When a Cl atom (bonded to Cl) of intact adsorbed Cl2 on bare, unpassivated (110) GaAs (adsorbed at an areal density of 0.74/nm²) is calculated with r2SCAN+rVV10 (remark: at best metastable, as a reacted form is lower), the r(Cl-Cl) is 2.28 Å and the vertical distance above the highest heavy atom of the adsorbate-free surface is 2.6 Å.